## gaseous C3H6, name: propene
binary-encounter-Bethe (BEB) theory on G0W0 levels//ωB97X-D3(BJ) results
remark: not checked against measurements
electron energy at the ionization cross section maximum: 72 eV

## gaseous GeCl3(hfac), name: trichloro(hexafluoroacetylacetonato)germane
binary-encounter-Bethe (BEB) theory on G0W0 levels//ωB97X-D3(BJ) results
remark: not checked against measurements
electron energy at the ionization cross section maximum: 92 eV

## gaseous GaCl2(iPr-amd), name: dichloro(N,N'-diisopropylacetamidinato)gallium
binary-encounter-Bethe (BEB) theory on Hartree-Fock orbitals with an ωB97M-V threshold results
remark: not checked against measurements
electron energy at the ionization cross section maximum: 78 eV

## gaseous C2F5Cl, name: chloropentafluoroethane
binary-encounter-Bethe (BEB) theory on G0W0 levels//ωB97X-D3(BJ) results
remark: not checked against measurements
electron energy at the ionization cross section maximum: 107 eV

## gaseous SiF2(NH2), name: amidodifluorosilicon
binary-encounter-Bethe (BEB) theory on G0W0 levels//ωB97X-D3(BJ) results
remark: not checked against measurements
electron energy at the ionization cross section maximum: 92 eV

## gaseous MgCl(SMe), name: chloro(methanethiolato)magnesium
binary-encounter-Bethe (BEB) theory on G0W0 levels//ωB97X-D3(BJ) results
remark: not checked against measurements
electron energy at the ionization cross section maximum: 61 eV

## gaseous CFBr2, name: dibromofluoromethyl radical
binary-encounter-Bethe (BEB) theory on G0W0 levels//ωB97X-D3(BJ) results
remark: not checked against measurements
electron energy at the ionization cross section maximum: 72 eV

## gaseous ZnMe(hmds), name: (bis(trimethylsilyl)amido)(methyl)zinc
binary-encounter-Bethe (BEB) theory on G0W0 levels//ωB97X-D3(BJ) results
remark: not checked against measurements
electron energy at the ionization cross section maximum: 72 eV

## gaseous SiHBrI, name: bromoiodosilyl radical
binary-encounter-Bethe (BEB) theory on G0W0 levels//ωB97X-D3(BJ) results
remark: not checked against measurements
electron energy at the ionization cross section maximum: 56 eV